- Cu$_9$Pd$_2$Pt (P4/mmm), point defect V$_\text{Pd}^{0}$, 48-atom supercell: HSE12 electronic DOS in a window of about ±0.4 eV centered on the Fermi energy 0.221 states/eV per atom
- Ga$_5$P$_2$As$_3$ (Imm2): r2SCAN+D3(BJ) electron band mass 0.08 m_0
- H3SBr (R3m): rev-vdW-DF2 elastic stiffness coefficient c$_{44}$ 11.45 GPa, VRH Poisson's ratio 0.271
- IrRu (P$\bar{6}$m2), (11$\bar{2}$0) surface plane, t$_{film}$ = 6.8 Å: GAM calculated band gap 0.00 eV